Simulation summary

- ordered Rb0.5K0.5BiO2(100) slab (C2, no. 5), thickness t = 16.3 Å: HISS+SOC theoretical energy band gap 3.3 eV
- NaPoSe2 (I41/amd), (001) surface, 11.9 Å film: HSE06 theoretical energy band gap 0.0 eV
- Rb2Sb2Al2O7 (P-3m1): PBEsol theoretical energy band gap 3.5 eV
- CsCuF3 (P4/mbm, no. 127): HSE06 theoretical energy band gap 3.7 eV